Task: estimate the LDA result for SnCdSb2 (space group #160) (-0.75% strain applied along the [1-100] axis).
Answer: density of states N(E) averaged over approximately EF ± 0.2 eV 0.211 states/eV per atom, average electron speed at the Fermi level 4.796 10⁵ m/s, strain energy per atom 0.234 meV atom⁻¹ and uniaxial stress (tension positive) -0.289 GPa

Q: What does PBE+D3(BJ) give for ZrBaTe6 (space group #38) (biaxially strained by +3% in the (001) plane, cell otherwise fixed)?
A: The density of states N(E) averaged over approximately EF ± 0.2 eV is 0.484 states/eV per atom, the strain energy per atom is 22.50 meV atom⁻¹ and the mean in-plane stress (negative in compression) is 3.490 GPa.

Task: estimate the PBEsol result for AlIn2N2Sb (space group #156) (remark: doubtful).
Answer: density of states N(E) averaged over approximately EF ± 0.2 eV 0.237 states/eV per atom

Q: What does PBEsol give for VTa2C3 (space group #71) (under biaxial strain of +1.2% in the (100) plane)?
A: The density of states N(E) averaged over approximately EF ± 0.2 eV is 0.435 states/eV per atom, the strain energy per atom is 5.734 meV atom⁻¹ and the mean in-plane stress (negative in compression) is 7.930 GPa.

Task: estimate the rev-vdW-DF2 result for W2Ta (space group Fmmm).
Answer: density of states N(E) averaged over approximately EF ± 0.2 eV 0.443 states/eV per atom and average electron speed at the Fermi level 7.792 10⁵ m/s

Q: What does PBE give for MnAgP (space group #189)?
A: The density of states N(E) averaged over approximately EF ± 0.2 eV is 0.902 states/eV per atom, the spin polarisation near the Fermi level is -33.85 % and the highest spin moment of any atom is 3.774 μ_B.

Q: What does PBEsol give for Sn2AuCu2In (space group #107)?
A: The density of states N(E) averaged over approximately EF ± 0.2 eV is 0.378 states/eV per atom.

Task: estimate the rSCAN result for ordered IrSi0.25Ge0.75 (space group #6).
Answer: density of states N(E) averaged over approximately EF ± 0.2 eV 0.488 states/eV per atom

Task: estimate the PBE result for CuAgZr2Si4 (space group #115).
Answer: density of states N(E) averaged over approximately EF ± 0.2 eV 0.397 states/eV per atom

Q: What does PBE give for tantalum monoarsenide (space group #216)?
A: The density of states N(E) averaged over approximately EF ± 0.2 eV is 1.224 states/eV per atom, the average electron speed at the Fermi level is 2.784 10⁵ m/s and the energy difference ΔE with respect to the I41md phase is 1054 meV atom⁻¹.

Q: What does PBEsol give for ZnAgZrC2 (space group #119) (P = 6 GPa)?
A: The density of states N(E) averaged over approximately EF ± 0.2 eV is 0.422 states/eV per atom.

Q: What does PBEsol give for ordered Mg0.25Zn0.75S (space group #221) (P = 2.5 GPa) (remark: doubtful)?
A: The density of states N(E) averaged over approximately EF ± 0.2 eV is 0.089 states/eV per atom.